{"compound": "tetragonal O₄TaW", "space_group": "P-42₁m, #113", "system": "ε_[100] = -3%, uniaxial", "method": "DFT (r2SCAN)", "near-Fermi-level density of states (DOS, window half-width ≈ 0.4 eV) [states/eV per atom]": 0.335, "energy relative to the unstrained structure [meV per atom]": 5.466, "uniaxial tensile stress (negative in compression) [GPa]": -4.694}
{"compound": "PbSi2S", "space_group": "Cm", "system": "at 3 GPa", "method": "rev-vdW-DF2", "near-Fermi-level density of states (DOS, window half-width ≈ 0.4 eV) [states/eV per atom]": 0.304}
{"compound": "tetragonal ClNPt₂", "space_group": "P4₂, #77", "system": "under biaxial strain of +1.5% in the (001) plane", "method": "DFT (r2SCAN)", "near-Fermi-level density of states (DOS, window half-width ≈ 0.4 eV) [states/eV per atom]": 0.572}
{"compound": "monoclinic Hf₂N₃Ti", "space_group": "C2/m, #12", "system": "ordered Immm structure", "method": "DFT (r2SCAN)", "near-Fermi-level density of states (DOS, window half-width ≈ 0.4 eV) [states/eV per atom]": 0.371}
{"compound": "monoclinic C₂Mn₅", "space_group": "C2/c, #15", "system": "under biaxial strain of -1.5% in the (001) plane", "method": "DFT-PBE", "near-Fermi-level density of states (DOS, window half-width ≈ 0.4 eV) [states/eV per atom]": 1.154}
{"compound": "monoclinic C₃Hf₃N₄Nb₄", "space_group": "Cm, #8", "system": "ε_[010] = -1%, uniaxial", "method": "DFT-PBEsol", "near-Fermi-level density of states (DOS, window half-width ≈ 0.4 eV) [states/eV per atom]": 0.337, "energy relative to the unstrained structure [meV per atom]": 1.550, "uniaxial tensile stress (negative in compression) [GPa]": -4.377}
{"compound": "trigonal C₄Ge₄Si₅Sn₃", "space_group": "P3m1, #156", "system": "at a pressure of 5 GPa", "method": "DFT (r2SCAN)", "near-Fermi-level density of states (DOS, window half-width ≈ 0.4 eV) [states/eV per atom]": 0.136}
{"compound": "ZrP2", "space_group": "Pnma", "system": "+1% uniaxial strain along [010]", "method": "DFT-PBE", "near-Fermi-level density of states (DOS, window half-width ≈ 0.4 eV) [states/eV per atom]": 0.175, "energy relative to the unstrained structure [meV per atom]": 1.019, "uniaxial tensile stress (negative in compression) [GPa]": 1.931}
{"compound": "hexagonal LaLuRu₆Sn₄", "space_group": "P6/mmm, #191", "system": "at a pressure of 3 GPa", "method": "DFT-PBEsol", "remark": "doubtful", "near-Fermi-level density of states (DOS, window half-width ≈ 0.4 eV) [states/eV per atom]": 1.078}
{"compound": "orthorhombic Si₈Ti₃Zr", "space_group": "Amm2, #38", "system": "ε_[010] = -0.8%, uniaxial", "method": "DFT (LDA)", "near-Fermi-level density of states (DOS, window half-width ≈ 0.4 eV) [states/eV per atom]": 0.294}
{"compound": "Pb2CGe", "space_group": "Cm", "method": "DFT (r2SCAN)", "near-Fermi-level density of states (DOS, window half-width ≈ 0.4 eV) [states/eV per atom]": 0.320}
{"compound": "cubic MnS₂", "space_group": "Pa-3, #205", "system": "keeping the MnSe₂ lattice", "method": "DFT (LDA)", "near-Fermi-level density of states (DOS, window half-width ≈ 0.4 eV) [states/eV per atom]": 0.955, "electron spin polarization in an energy window around E_F [%]": -62.14, "largest local magnetic moment (spin contribution) [μ_B]": 1.380, "experiment": "unstrained MnS2 (Pa-3): ordered moment = 5 μB (for Mn, 4.2 K)"}